amorphous Hf52Ti48 oxide by r2SCAN+rVV10 (remark: a learned potential made the glass; this method failed its lab check; its conductivities tend to be low) => Allen-Feldman thermal conductivity at 300 K 0.925 W/(m K), thermal diffusivity at 300 K 0.352 mm²/s
a-Nb-Hf-O (cation ratio Nb:Hf = 55:45) by r2SCAN+rVV10 (remark: a learned potential made the glass; this method failed its lab check; its conductivities tend to be low) => Allen-Feldman thermal conductivity at 300 K 0.720 W/(m K), thermal diffusivity at 300 K 0.319 mm²/s
amorphous antimony-tellurium-selenium (15 at.% Sb, 10 at.% Te and 75 at.% Se) by r2SCAN+rVV10 (remark: a learned potential made the glass; this method failed its lab check; its conductivities tend to be low) => Allen-Feldman thermal conductivity at 300 K 0.144 W/(m K), thermal diffusivity at 300 K 0.112 mm²/s
a-B-Ti-Al-O (cation ratio B:Ti:Al = 51:25:24) by r2SCAN+rVV10 (remark: a learned potential made the glass; this method failed its lab check; its conductivities tend to be low) => Allen-Feldman thermal conductivity at 300 K 0.850 W/(m K), thermal diffusivity at 300 K 0.399 mm²/s